First-principles data

| Formula | Symmetry | Theory | Remark | Result |
|---|---|---|---|---|
| Cs2Rb2Br3I | Cmmm | DFT-r2SCAN | doubtful | harmonic average of the effective mass of holes over crystal directions 2.113 m₀ |
| Na2HgBrCl3 | Amm2 | DFT-r2SCAN | doubtful | harmonic average of the effective mass of holes over crystal directions 1.412 m₀ |
| Lu3Si2N3O4 | I-4m2 | r2SCAN+D3(BJ)-ATM | - | harmonic average of the effective mass of holes over crystal directions 1.055 m₀ |
| KLi2SbS4 | I-42m | mBEEF | - | harmonic average of the effective mass of holes over crystal directions 2.828 m₀ |
| Al2TeSe4 | I4/m | DFT-r2SCAN | - | harmonic average of the effective mass of holes over crystal directions 0.951 m₀ |
| ZrSnS2Se2 | P-3m1 | r2SCAN+rVV10 | - | harmonic average of the effective mass of holes over crystal directions 0.286 m₀ |
| SiTeS | I212121 | DFT-r2SCAN | - | harmonic average of the effective mass of holes over crystal directions 0.736 m₀; highest zone-center phonon frequency of the computed cell 503.1 cm^-1; mixing energy relative to SiS2 and SiTe2 in the I-42d structure 39.32 meV per atom |
| Ca3MgC6 | Pm | DFT-r2SCAN | - | harmonic average of the effective mass of holes over crystal directions 1.173 m₀; highest zone-center phonon frequency of the computed cell 1741 cm^-1 |
| SrPdO3 | P6322 | DFT (LDA) | - | harmonic average of the effective mass of holes over crystal directions 2.338 m₀ |
| In2Al4P5As | P3m1 | DFT (LDA) | - | harmonic average of the effective mass of holes over crystal directions 0.293 m₀ |
| CdHg2ZnTe2S2 | Amm2 | HISS | - | harmonic average of the effective mass of holes over crystal directions 0.205 m₀; mixing energy relative to CdHg2ZnTe4 and CdHg2ZnS4 in the Amm2 structure 49.32 meV per atom |
| Li3HF2 | Immm | DFT-PBEsol | doubtful | harmonic average of the effective mass of holes over crystal directions 1.362 m₀ |